HgAl₂Te₄ (P-42m)
functional: revTPSS
remark: doubtful: it includes the strain energy of another functional's geometry
formation energy per atom: -0.3 eV/atom

Y₃Sc₂GaN₆ (P3m1)
functional: LDA
remark: doubtful: it includes the strain energy of another functional's geometry
formation energy per atom: -1.9 eV/atom

Y₃Lu₃Al₂O₂ (Fmmm)
functional: OFR2
formation energy per atom: -1.4 eV/atom

IrRh3 (P4/mmm)
functional: PBEsol
formation energy per atom: 0.0 eV/atom

Sn₂CSi (P-6m2)
functional: LDA
formation energy per atom: 0.7 eV/atom

InGeI2Br (Cm)
functional: PBEsol
formation energy per atom: -0.6 eV/atom

CdPb₃Sn₂S₆ (Pm)
functional: HSE06
formation energy per atom: -0.5 eV/atom

SrPdF6 (R-3)
functional: PBEsol
formation energy per atom: -2.3 eV/atom